First-principles data

1. SnGe2Si4 [Cm, #8], Bi atom occupying a Sn lattice site (next to 4 Si), 1 of 6 replaced: r2SCAN a-axis length 6.939 angstrom, unit-cell parameter b 4.002 angstrom, cell length c 23.21 angstrom, average of the 4 shortest interatomic distances from the doping site 2.667 angstrom, change in cell volume per atom 0.517 %
2. chalcopyrite cadmium tin diarsenide, Te atom occupying a Cd lattice site, 1 of 8 replaced: r2SCAN a-axis length 6.162 angstrom, cell length c 12.06 angstrom, average of the 4 shortest interatomic distances from the doping site 3.007 angstrom, change in cell volume per atom 0.824 %
3. Al4Pt3Sr2Ge [P-4m2, #115], Ga atom occupying a Ge lattice site, 1 of 4 replaced: r2SCAN a-axis length 4.380 angstrom, cell length c 10.42 angstrom, average of the 4 shortest interatomic distances from the doping site 2.594 angstrom, change in cell volume per atom 0.086 %
4. SiP (silicon monophosphide) [P-3m1, #164]: r2SCAN+D3(BJ) a-axis length 3.524 angstrom, cell length c 7.618 angstrom
5. PdTi2N [P6_3/mmc, #194]: r2SCAN a-axis length 2.966 angstrom, cell length c 13.30 angstrom
6. IrFe3Si4 [R3, #146]: PBEsol a-axis length 6.358 angstrom, cell length c 7.825 angstrom
7. orthorhombic Cu2GeSe3 [Imm2], Si substituting for Cu, 1 in 10: r2SCAN a-axis length 4.213 angstrom, unit-cell parameter b 11.68 angstrom, cell length c 5.360 angstrom, average of the 4 shortest interatomic distances from the doping site 2.342 angstrom, change in cell volume per atom 1.883 %
8. Ni4Pt5Co4 [P-1, #2], Ga atom occupying a Co lattice site, 1 of 8 replaced: PBEsol a-axis length 3.671 angstrom, unit-cell parameter b 6.916 angstrom, cell length c 6.893 angstrom, average of the 12 shortest interatomic distances from the doping site 2.632 angstrom, change in cell volume per atom 0.849 %
9. SnFe8Hf3 [Cm, #8], Cu atom occupying a Fe lattice site (site 2 of 4), 1 of 24 replaced: PBEsol a-axis length 8.410 angstrom, unit-cell parameter b 4.857 angstrom, cell length c 8.439 angstrom, average of the 6 shortest interatomic distances from the doping site 2.455 angstrom, change in cell volume per atom -0.051 %
10. Ca3Ga2Ge4 [C2/m], In substituting for Ge (next to 1 Ga and 2 Ge), 1 in 12: r2SCAN a-axis length 11.95 angstrom, unit-cell parameter b 4.102 angstrom, cell length c 8.792 angstrom, average of the 3 shortest interatomic distances from the doping site 2.680 angstrom, change in cell volume per atom 1.669 %
11. Ga2Zn3Ge3N8 [Cmm2, #35], In atom occupying a Ge lattice site (site 2 of 2), 1 of 6 replaced: r2SCAN a-axis length 6.364 angstrom, unit-cell parameter b 6.410 angstrom, cell length c 9.243 angstrom, average of the 4 shortest interatomic distances from the doping site 2.110 angstrom, change in cell volume per atom 1.936 %
12. ZnHg5S3Se3 [P3m1, #156], I atom occupying a Se lattice site (site 1 of 3), 1 of 9 replaced: r2SCAN a-axis length 4.233 angstrom, cell length c 21.07 angstrom, average of the 4 shortest interatomic distances from the doping site 3.107 angstrom, change in cell volume per atom 2.371 %
13. Cu3MoTe4 [P-43m, #215], I atom occupying a Te lattice site, 1 of 16 replaced: r2SCAN a-axis length 5.900 angstrom, average of the 4 shortest interatomic distances from the doping site 2.723 angstrom, change in cell volume per atom 0.350 %
14. Bi2Mg2KRb [P4mm, #99]: r2SCAN a-axis length 4.939 angstrom, cell length c 8.595 angstrom
15. CsHO [Pnma, #62]: HSE06 a-axis length 4.512 angstrom, unit-cell parameter b 4.402 angstrom, cell length c 11.71 angstrom
16. 2H-molybdenum(IV) selenide, Au atom occupying a Mo lattice site, 12.5% Au substitution: r2SCAN+D3(BJ) a-axis length 3.323 angstrom, cell length c 13.03 angstrom, average of the 6 shortest interatomic distances from the doping site 2.662 angstrom, change in cell volume per atom 1.904 %